Computed values

Task: estimate the r2SCAN+rVV10 result for Ni2Cu4Pt (P-1, #2) (remark: doubtful: it includes the strain energy of another functional's geometry).
Answer: enthalpy of mixing ΔH_mix from the R-3 end members PtNi6 and PtCu6 36.64 meV per atom